DFT results

formula; symmetry; method; mean atomic volume [Å^3/atom]
ordered YSb₀.₂P₀.₈; Immm; r²SCAN; 24